| compound | system | theory | remark | log10(r_net / s⁻¹) per site at 150 °C, competing reactions neglected | log10(r_net / s⁻¹) per site at 250 °C, competing reactions neglected | log10(r_net / s⁻¹) per site at 350 °C, competing reactions neglected | log10(r_net / s⁻¹) per site at 450 °C, competing reactions neglected |
|---|---|---|---|---|---|---|---|
| Si0.5Ge0.5(100)-2×1 surface with one chlorine atom bonded to each end of every dimer | reaction BCl3 → BCl2* + Cl* (with further changes of bonds, opening one of the surface's Si-Ge bonds), 1.22 nm² cell, gas at 10 Pa | transition-state theory on rev-vdW-DF2//r2SCAN+rVV10 | this method missed its lab check on sticking probabilities; one random arrangement of the alloy; other bonds change too; the product can fall back, so it assumes a further step that takes 1 s | -23.9 | -21.9 | -20.5 | -19.4 |